Zn4S2SeTe in Pm, #6
functional: PET-OMat-S (machine-learned potential)
formation energy from the elements: -0.67 eV/atom

LaZnPO in R-3m, #166
functional: MACE-MPA-0+D3(BJ) (machine-learned potential)
formation energy from the elements: -2.00 eV/atom

Ti3Zn2CuGa6 in C2/m, #12
functional: PET-OMat-S (machine-learned potential)
formation energy from the elements: -0.38 eV/atom

C15 ZrCr2
functional: PBEsol
formation energy from the elements: -0.04 eV/atom

Ca2SbI in R-3m, #166
functional: HSE06
formation energy from the elements: -1.42 eV/atom

CdHgZn3Se5 in Imm2, #44
functional: r2SCAN
formation energy from the elements: -0.70 eV/atom

TaSn2 in I4/mcm, #140
functional: PBEsol
formation energy from the elements: -0.06 eV/atom

TiP-type ZrAs, started as P63/mmc
functional: PBEsol
formation energy from the elements: -1.22 eV/atom

Hf3TaCN3 in Pmmm, #47
functional: HSE06
formation energy from the elements: -1.41 eV/atom

KLiCu2Br4 in I222, #23
functional: PET-OMat-S (machine-learned potential)
formation energy from the elements: -1.07 eV/atom

TaRu5Al4 in P4/mmm, #123
functional: r2SCAN
formation energy from the elements: -0.72 eV/atom

SrCu2P in I-4m2, #119
functional: PBEsol
formation energy from the elements: -0.41 eV/atom